DFT results

* Ni-site W in amorphous Ni₅₀Zr₅₀, mean value over the sites sampled: DFT (r2SCAN) (remark: this method missed its lab check; a learned potential made the glass; only 1 site gave a value; sites were chosen for an easy hop of the host's atom) activation energy of the vacancy hop relative to Ni's own (barrier difference less binding) 0.20 eV
* Ni-site Li in amorphous Ni₅₀Ta₅₀, mean value over the sites sampled: PBEsol on r2SCAN geometries (remark: the same calculation in r2SCAN missed its lab check; a learned potential made the glass; some hops end in hardly any well; only 2 sites gave a value; sites were chosen for an easy hop of the host's atom) activation energy of the vacancy hop relative to Ni's own (barrier difference less binding) -0.12 eV